| crystal | space group | theory | remark | result |
|---|---|---|---|---|
| tetragonal AgHg7Mg8Te16(1 0 0) | No. 81 | r2SCAN | - | E_surf 0.27 J/m^2 |
| orthorhombic Cu2NiTaTe4 | No. 42 | r2SCAN+rVV10 | - | mean atomic volume 25.4 Å³/atom |
| SrC2-II | C2/c | HSE06 | - | calculated minimum direct band gap 3.83 eV |
| monoclinic As2Fe2H2Li2O8Zn | No. 12 | r2SCAN+U | - | magnetization M 0.00 μ_B/atom |
| GeS2 | I-42d | DD-r2SCANH with spin-orbit coupling | - | DD-r2SCANH minimum direct gap minus fundamental gap 0.19 eV |
| orthorhombic BiCs4NbO3Rb | No. 29 | r2SCAN+rVV10 | - | magnetization M 0.00 μ_B/atom |
| orthorhombic BeHgTe3Zn(3 0 1) | No. 20 | r2SCAN+rVV10 | - | E_surf 0.40 J/m^2 |
| monoclinic AlBiCu16Ge7S32Zn7 | No. 8 | B3LYP | - | E_form -0.59 eV atom⁻¹ |
| rhombohedral HfO3Sn(0001) | No. 148 | r2SCAN | - | ionization energy 5.35 eV |
| LiMgRhSn | F-43m | r2SCAN+rVV10 | - | incompressibility 101 GPa |
| orthorhombic MgN4Ta2 | No. 63 | r2SCAN | - | E_form -1.21 eV atom⁻¹ |
| triclinic ordered K0.5Na0.5AlSiTeSe3 | No. 1 | HSE06 | - | calculated band gap 2.62 eV |
| tetragonal AlMnSi(1 1 1) | No. 129 | r2SCAN | on (111), N next to Al, H to Al and Mn | r2SCAN activation energy for NH3 dissociation from the gas phase 0.32 eV; r2SCAN E_act for NH3_ads dissociation 1.22 eV; r2SCAN transition-state energy for NH3 dissociation 0.32 eV |
| Cu4Hf3O8 | R-3m | r2SCAN | - | incompressibility 130 GPa |
| monoclinic O6TiW2(1 0 0) | No. 14 | r2SCAN | - | E_surf 1.64 J/m^2 |
| ScCoSi2 | P63/mmc | r2SCAN | - | mean atomic volume 14.2 Å³/atom |